r2SCAN+rVV10 run on Rb2InGe4As7 (P21/m), temperature: 300 finished: c-axis lattice thermal conductivity at room temperature from the Boltzmann transport equation with r2SCAN = 0.41 W/(m K)
r2SCAN run on YCuTe2 (P3m1), temperature: 300 finished: c-axis lattice thermal conductivity at room temperature from the Boltzmann transport equation with r2SCAN = 3.10 W/(m K)
r2SCAN run on MgZn4S5 (I-4), temperature: 300 finished: c-axis lattice thermal conductivity at room temperature from the Boltzmann transport equation with r2SCAN = 19.56 W/(m K)
r2SCAN+rVV10 run on BaSrMgP2 (Cmc21), temperature: 300 finished: c-axis lattice thermal conductivity at room temperature from the Boltzmann transport equation with r2SCAN = 3.10 W/(m K)
r2SCAN+rVV10 run on chalcopyrite zinc silicon phosphide (I-42d), temperature: 300, grain: 1 finished: c-axis lattice thermal conductivity at room temperature from the Boltzmann transport equation with r2SCAN = 28.66 W/(m K)
r2SCAN+rVV10 run on AgCdInSe3 (I-42d), temperature: 300 finished: c-axis lattice thermal conductivity at room temperature from the Boltzmann transport equation with r2SCAN = 0.79 W/(m K)
r2SCAN run on ferroelectric orthorhombic hafnium dioxide, temperature: 300, grain: 1 finished: c-axis lattice thermal conductivity at room temperature from the Boltzmann transport equation with r2SCAN = 12.35 W/(m K) [measured: HfO2 (phase not stated): thermal conductivity 1.73 W/(m K) (ceramic)]
r2SCAN run on CaAl2Sb2O7 (R-3), temperature: 300 finished: c-axis lattice thermal conductivity at room temperature from the Boltzmann transport equation with r2SCAN = 4.21 W/(m K)
r2SCAN run on ZnHfN2 (Pna21), temperature: 300, grain: 20 finished: c-axis lattice thermal conductivity at room temperature from the Boltzmann transport equation with r2SCAN = 17.32 W/(m K)
r2SCAN run on BaMg2O3 (Cmc21), temperature: 300 finished: c-axis lattice thermal conductivity at room temperature from the Boltzmann transport equation with r2SCAN = 6.40 W/(m K)
r2SCAN run on Cu2CdSiTeS3 (Pmn21), temperature: 300 finished: c-axis lattice thermal conductivity at room temperature from the Boltzmann transport equation with r2SCAN = 3.61 W/(m K)
r2SCAN+rVV10 run on Zn4Se3S (P-43m), temperature: 300 finished: c-axis lattice thermal conductivity at room temperature from the Boltzmann transport equation with r2SCAN = 17.80 W/(m K)
r2SCAN+rVV10 run on HfSeS (P21/m), temperature: 300 finished: c-axis lattice thermal conductivity at room temperature from the Boltzmann transport equation with r2SCAN = 1.94 W/(m K)
r2SCAN run on Mg2CdSe3 (Cmc21), temperature: 300 finished: c-axis lattice thermal conductivity at room temperature from the Boltzmann transport equation with r2SCAN = 6.68 W/(m K)
r2SCAN run on CuPt-ordered GaAlAs2 (R3m) finished: c-axis lattice thermal conductivity at room temperature from the Boltzmann transport equation with r2SCAN = 39.22 W/(m K) [measured: Al0.5Ga0.5As (alloy, F-43m): thermal conductivity 11 W/(m K) (alloy)]
r2SCAN run on InAl2P3 (Cmc21), temperature: 300 finished: c-axis lattice thermal conductivity at room temperature from the Boltzmann transport equation with r2SCAN = 28.72 W/(m K)
r2SCAN+rVV10 run on NaCuSe2 (P21/c), temperature: 300 finished: c-axis lattice thermal conductivity at room temperature from the Boltzmann transport equation with r2SCAN = 0.93 W/(m K)
r2SCAN run on Zn5Te4Se (I-4), temperature: 300 finished: c-axis lattice thermal conductivity at room temperature from the Boltzmann transport equation with r2SCAN = 11.22 W/(m K)
r2SCAN+rVV10 run on Cd2ZnS3 (Cmc21), temperature: 300 finished: c-axis lattice thermal conductivity at room temperature from the Boltzmann transport equation with r2SCAN = 8.46 W/(m K)
r2SCAN run on Cu2ZnSiSe2S2 (P1), temperature: 300 finished: c-axis lattice thermal conductivity at room temperature from the Boltzmann transport equation with r2SCAN = 5.19 W/(m K)
r2SCAN run on NaLaScSbO6 (P21), temperature: 300 finished: c-axis lattice thermal conductivity at room temperature from the Boltzmann transport equation with r2SCAN = 2.39 W/(m K)
r2SCAN run on magnesium metaborate (P21/c), temperature: 300 finished: c-axis lattice thermal conductivity at room temperature from the Boltzmann transport equation with r2SCAN = 3.80 W/(m K)
r2SCAN+rVV10 run on CuBe2GaTe4 (I-4), temperature: 300 finished: c-axis lattice thermal conductivity at room temperature from the Boltzmann transport equation with r2SCAN = 17.61 W/(m K)
r2SCAN+rVV10 run on Al2Si2O7 (C2/c), temperature: 300, grain: 1 finished: c-axis lattice thermal conductivity at room temperature from the Boltzmann transport equation with r2SCAN = 22.93 W/(m K)